{"formula": "trigonal CoFe₄Mn(112̄0)", "sg": "P3m1, trigonal", "case": "7.3 Å film", "xc": "GAM", "density of states within about 0.2 eV of the Fermi energy [states/eV per atom]": 1.217, "spin polarisation near the Fermi level [%]": -59.72, "maximum site-projected spin moment [μB]": 3.755}
{"formula": "trigonal AgScSe₂(101̄0)", "sg": "P3̄m1, trigonal", "case": "16.7 Å film", "xc": "DFT-LDA", "remark": "doubtful: it includes the strain energy of another functional's geometry", "E_surf [J/m²]": 0.73}
{"formula": "CuIn₂Ni₂", "case": "thin (112̄0)-oriented layer, about 8 Å thick (on the ordered crystal's own axes), with Al for the outermost In", "xc": "DFT (PBEsol)", "remark": "doubtful", "density of states within about 0.2 eV of the Fermi energy [states/eV per atom]": 0.597}
{"formula": "monoclinic Cs₃HO₈Se₂", "sg": "C2/m, monoclinic", "xc": "LAK", "calculated band-gap energy [eV]": 4.82}
{"formula": "rhombohedral Ba₂NiZn(112̄0)", "sg": "R3m, rhombohedral", "case": "4.3 Å film", "xc": "r2SCAN meta-GGA", "E_surf [J/m²]": 0.43}
{"formula": "tetragonal Rh₄Sc₅Sn", "sg": "P4/mmm, tetragonal", "case": "neutral rhodium antisite on the tin site, 40-atom cell, from the pure elements", "xc": "PET-MAD-S 1.6 (machine-learned potential)", "energy of formation [eV]": -0.43}
{"formula": "MnCoNi2", "sg": "I4/mmm", "case": "(100) surface, 5.2 Å film", "xc": "HSE06 hybrid DFT", "work function Φ [eV]": 4.35}
{"formula": "In3Ga4PAs6", "sg": "Cm", "xc": "HSE06 hybrid DFT", "calculated largest Eg near the Fermi energy [eV]": 0.914, "calculated HOMO-LUMO energy gap ΔEHL [eV]": 0.914}